First-principles data

We ran ωB97M-V//r2SCAN+rVV10 on the ligand transfer F* + In(CH3)3 → CH3* + InF(CH3)2, which hands CH3 to a top Hf atom (originally bonded to 6 F) on HfF4(100) surface (cell area 1.52 nm²) (remark: r2SCAN+rVV10 missed its lab check on barriers; a more strongly bound state lies off this path) and found that its overall activation energy with desorption included, taken as the largest climb from any state to a later one is 2.17 eV.

When an O atom (bonded to 2 Ga and 1 Zn at 1.84 to 2.02 Å) in gallium zinc oxide (amorphous, 1 Ga per 1 Zn) (sample 5, generated by quenching, no defect introduced) is calculated with r2SCAN with semicore states (remark: such values missed their lab check; a learned potential made the glass), the ¹⁷O C_Q is 5.42 MHz.

We ran r2SCAN on an In atom (bonded to 5 O; 3.20 Å from the defect) at an O vacancy holding one H (charge -1; as H on metal; the missing O was bonded to 3 In; nearest metals In at 1.7 Å, In at 1.8 Å, In at 2.2 Å, Zn at 3.1 Å and In at 3.2 Å) in a-InGaZnO4 (remark: not checked against measurements; a learned potential made the glass; it may ionize in a larger cell; metals trap two of the electrons, and in HSE06 such forms are almost never as stable as charge +1; without the cell's charged background, about 0.2 eV higher per unit of positive charge; with the core hole its sign may differ) and found that its In 1s binding energy shift without final-state effects, relative to the In average in the defect-free film is -0.23 eV and its initial-state In 1s core-level binding energy shift relative to the same atom in the defect-free structure is -0.06 eV.

We ran PBEsol on r2SCAN geometries on an Ir-on-Nb substitution in diniobium nitride (space group P-31m) (remark: not checked against measurements) and found that its solution energy of Ir relative to bulk Ir and bulk Nb is 2.73 eV.

We ran r2SCAN on an In atom (bonded to 7 O; to 6 O without the defect; 2.59 Å from the defect) at interstitial H (charge -1; as a hydroxyl; nearest metals In at 2.6 Å, In at 2.7 Å, In at 2.7 Å, In at 2.9 Å and In at 2.9 Å) in a-In2O3 (remark: not checked against measurements; a learned potential made the glass; metals trap two of the electrons, and in HSE06 such forms are almost never as stable as charge +1; includes a lasting rearrangement of the glass; without the cell's charged background, about 0.2 eV higher per unit of positive charge; with the core hole its sign may differ) and found that its In 1s binding energy shift without final-state effects, relative to the In average in the defect-free film is -0.01 eV and its initial-state In 1s core-level binding energy shift relative to the same atom in the defect-free structure is 0.06 eV.

When an Al-on-Si substitution paired with an Al-on-Si substitution in sinoite (disilicon dinitride oxide) (charge -1, spin 1/2, about C1 symmetry, nucleus: Al with 1 O at 1.70 Å and 3 N at 1.81 to 1.88 Å, part of the defect, 1.88 Å from the atom with the most spin) is calculated with PBEsol on HSE06 geometries (remark: the isotropic part lacks core polarization), the ²⁷Al isotropic hyperfine coupling constant is -18.5 MHz and the ²⁷Al dipolar hyperfine coupling b (A∥ = a_iso + 2b) is 0.66 MHz.

We ran PBEsol + Landauer transport on Sn substituting for Cu at the Σ5 (310)[001] symmetric tilt grain boundary in θ-CuAl2 (solute coverage 1.1 atoms/nm²) (remark: the same calculation in r2SCAN missed its lab check on pure metals' clean boundaries; may include another fault beside the boundary; may not be converged) and found that its ΔRA relative to the clean boundary is 0.081 fΩ m², its area-specific resistance is 0.528 fΩ m², its mean electron reflection probability is 33.6 % and its area-normalised Landauer conductance, G/A is 0.6354 ×10¹⁵ S/m².

We ran harmonic transition-state theory on r2SCAN+rVV10//rev-vdW-DF2 on the reaction H2O2* + Cl* → OOH* + HCl* on Ir(111) precovered with 7.8 Cl per nm² (1.03 nm² cell) (remark: the same calculation in rev-vdW-DF2 missed its lab check on clean surfaces' barriers; the layer rearranges into a higher form than its reference, and a lower one may exist; the barrier may be too high, as the path starts above the reactants' lowest state; the saddle has no imaginary mode on a rigid slab; the search may have missed a lower arrangement of the layer; the saddle is mainly another motion than the bond's breaking; may be too fast, as any rise to the separated fragments isn't counted; a reactant or product has no intact minimum) and found that its 200 °C forward rate constant per site at unit coverages, log10(k/s⁻¹) is -1.0, its 300 °C forward rate constant per site at unit coverages, log10(k/s⁻¹) is 1.3 and its 400 °C forward rate constant per site at unit coverages, log10(k/s⁻¹) is 2.9.

We ran LAK on r2SCAN geometries on a Zn atom (bonded to 5 O; 2.80 Å from the defect) at an O vacancy holding one H (charge +1; as H on metal; the missing O was bonded to 1 In and 2 Zn; nearest metals Zn at 1.9 Å, Zn at 2.0 Å, In at 2.3 Å, Zn at 2.8 Å and Zn at 3.1 Å) in amorphous phase of In-Ga-Zn-O with 5:1:6 cation stoichiometry (remark: such values missed their lab check; a learned potential made the glass; includes a lasting rearrangement of the glass; the sign means little, as η is near 1) and found that its ⁶⁷Zn quadrupole coupling C_Q (eQV_zz/h) is 23.3 MHz.

When the 14 Ga atoms in amorphous phase of In-Ga-Zn-O with 2:1:2 cation stoichiometry (sample 5, generated by quenching, no defect introduced) is calculated with r2SCAN with semicore states (remark: such values missed their lab check; a learned potential made the glass), the mean absolute C_Q(⁷¹Ga) (all sites) is 17.8 MHz, the average magnitude of C_Q(⁷¹Ga) for the 11 Ga atoms bonded to 4 O is 18.5 MHz and the average magnitude of C_Q(⁷¹Ga) for the 3 Ga atoms bonded to 5 O is 15.2 MHz.

When a Zn atom (neighbours O at 1.86 and 1.92 Å; H at 1.67 and 2.10 Å; nearest metal Zn at 2.82 Å; 1.59 Å from the defect) at an O vacancy holding two H (charge 0; as two H on metals; the missing O was bonded to 1 Ga and 3 Zn; nearest metals Zn at 1.6 Å, Ga at 2.0 Å, Zn at 2.2 Å, Zn at 2.3 Å and Ga at 3.3 Å) in gallium zinc oxide (amorphous, 1 Ga per 5 Zn) is calculated with HSE06 ΔSCF on r2SCAN geometries (remark: not checked against measurements; a learned potential made the glass), the Zn 2p chemical shift in binding energy, referenced to the average of all Zn sites in the defect-free film is 0.68 eV.

When the transition state for the gas-phase protolysis reaction Sn(CH3)(OH)3 + H2O → Sn(OH)4 + CH4 (singlet-state reaction) is calculated with ωB97X-D3(BJ), the r(Sn–C) for the bond being broken is 2.36 Å, the MBO(Sn–C) for the breaking bond is 0.61, the r(H–O) for the bond being broken is 1.29 Å, the MBO(H–O) for the breaking bond is 0.38, the length of the developing tin–oxygen bond is 2.13 Å and the Sn–O Mayer bond order (forming bond) is 0.59.